DFT-LDA predicts that AbA-BcB-AbA-BcB-AbA-stacked 5-layer WS2 (stacking listed bottom to top, anions in uppercase) (remark: not checked against measurements) has a cell parameter a (kept at the isolated-layer value) of 3.131 Å, a potential step ΔV (upper minus lower vacuum) of 0.0 mV and an out-of-plane dipole moment per unit area P_2D (positive upward) of 0.000 pC/m.
DFT-LDA predicts that a 4-layer stack of InSe in AbbA BccB CaaC BccB stacking (sites lettered from the bottom, anions in capitals) (remark: not checked against measurements) has a cell parameter a (kept at the isolated-layer value) of 3.951 Å, a potential step ΔV (upper minus lower vacuum) of -10.7 mV and an out-of-plane dipole moment per unit area P_2D (positive upward) of -0.095 pC/m.
optB86b-vdW gives bilayer WSe2 (0° twist, sliding from AbA BcB to AbA CaC) (out-of-plane pressure of 1 GPa, stacking labeled bottom to top, anions in uppercase) (remark: not checked against measurements) a cell parameter a (kept at the isolated-layer value) of 3.297 Å, a change in the electrostatic potential step (top vacuum minus bottom vacuum) of 129.2 mV, a switchable 2D polarization (half the absolute change in out-of-plane dipole moment per unit area) of 0.572 pC/m, a C11 (2D, monolayer) of 125.7 N/m and a C12 (2D, monolayer) of 22.8 N/m.
optB86b-vdW predicts that 5-ML MoS2 with AbA/BaB/AcA/CbC/BcB interlayer registry (stacking listed bottom to top, anions in uppercase) (remark: not checked against measurements) has a cell parameter a (kept at the isolated-layer value) of 3.161 Å, a binding energy per interface between layers of 25.29 meV/Å², a potential step ΔV (upper minus lower vacuum) of -118.4 mV and an out-of-plane dipole moment per unit area P_2D (positive upward) of -1.048 pC/m.